Simulation summary

Calculations on a sodium dopant on a hafnium site (Na_Hf) in tetragonal hafnium oxide (in the growth that favours it most, with chemical potentials relative to the elements of -2.36 eV for Na and -9.07 eV for Hf) with r²SCAN with HSE06 band edges (remark: not checked against measurements) yield a formation energy with Fermi level at valence band top (charge -1) of 5.62 eV, a formation energy with Fermi level at valence band top (charge -2) of 7.51 eV, a formation energy with Fermi level at valence band top (charge -3) of 8.56 eV and a formation energy with Fermi level in mid gap of -0.99 eV.
Calculations on Au on Si's site in 4H-SiC (space group P63mc) (on the 2b site with 4 C neighbours at a mean 1.89 Å, with the pure elements as reservoirs) with HSE (remark: not checked against measurements) yield a formation energy with Fermi level at valence band top (charge -2) of 10.57 eV and a formation energy with Fermi level at valence band top (charge -3) of 13.19 eV.
Calculations on Ge on Zn's site in zinc-blende ZnSe (space group F-43m) (in the growth that favours it most, with chemical potentials relative to the elements of 0 eV for Ge and -1.23 eV for Zn) with r²SCAN with HSE06 band edges (remark: not checked against measurements) yield a formation energy with Fermi level at valence band top (charge +2) of -0.98 eV, a formation energy with Fermi level at valence band top (charge +1) of -0.04 eV, a formation energy with Fermi level at valence band top (charge 0) of 1.24 eV and a formation energy with Fermi level in mid gap of 1.17 eV.
Calculations on interstitial copper (Cu_i) in sapphire (alumina) (in the growth that favours it most, with chemical potentials relative to the elements of 0 eV for Cu) with r²SCAN with HSE06 band edges (remark: a lower state may be missing; not checked against measurements) yield a formation energy with Fermi level at valence band top (charge +2) of -1.09 eV, a formation energy with Fermi level at valence band top (charge +1) of 1.79 eV, a formation energy with Fermi level at valence band top (charge -1) of 16.25 eV, a formation energy with Fermi level at valence band top (charge -2) of 24.46 eV, a formation energy with Fermi level at valence band top (charge -3) of 33.10 eV and a formation energy with Fermi level in mid gap of 5.85 eV.
With r²SCAN with HSE06 band edges, we obtain for a lanthanum dopant on an aluminum site (La_Al) in monoclinic Al3YN4 (space group Cm) (an ordered alloy, on the 2a site with 4 N neighbours at a mean 1.96 Å, in the growth that favours it most, with chemical potentials relative to the elements of -2.05 eV for La and -2.23 eV for Al) (remark: the host itself is unstable; the chemical potentials are unsure; not converged with the cell's size; not checked against measurements) a formation energy with Fermi level at valence band top (charge 0) of 0.40 eV, a formation energy with Fermi level at valence band top (charge -1) of 4.43 eV, a formation energy with Fermi level at valence band top (charge -2) of 8.69 eV, a formation energy with Fermi level at valence band top (charge -3) of 11.85 eV, a formation energy with Fermi level at valence band top (charge -4) of 16.12 eV and a formation energy with Fermi level in mid gap of 0.40 eV.
With r²SCAN with HSE06 band edges, we obtain for a gallium dopant on a zirconium site (Ga_Zr) in tetragonal ZrSiO4 (zirconium silicate) (space group I41/amd) (in the growth that favours it most, with chemical potentials relative to the elements of -3.57 eV for Ga and -9.29 eV for Zr) (remark: an unsure finite-size correction; not checked against measurements) a formation energy with Fermi level at valence band top (charge -3) of 16.91 eV.
Calculations on interstitial Ru in rhombohedral Sb2Te3 (space group R-3m) (in the growth that favours it most, with chemical potentials relative to the elements of -0.92 eV for Ru) with r²SCAN+rVV10 with HSE06 band edges (remark: an unsure finite-size correction; a lower state may be missing; not checked against measurements) yield a formation energy with Fermi level at valence band top (charge +1) of 2.28 eV, a formation energy with Fermi level at valence band top (charge 0) of 2.49 eV, a formation energy with Fermi level at valence band top (charge -1) of 2.75 eV, a formation energy with Fermi level at valence band top (charge -2) of 2.89 eV and a formation energy with Fermi level in mid gap of 2.46 eV.
Calculations on a nitrogen dopant on an oxygen site (N_O) in wurtzite beryllium oxide (space group P63mc) (in the growth that favours it most, with chemical potentials relative to the elements of -1.03 eV for N and -4.62 eV for O) with r²SCAN with HSE06 band edges (remark: not checked against measurements) yield a formation energy with Fermi level at valence band top (charge +2) of 0.46 eV, a formation energy with Fermi level at valence band top (charge +1) of 1.33 eV, a formation energy with Fermi level at valence band top (charge 0) of 2.76 eV, a formation energy with Fermi level at valence band top (charge -1) of 5.60 eV and a formation energy with Fermi level in mid gap of 0.82 eV.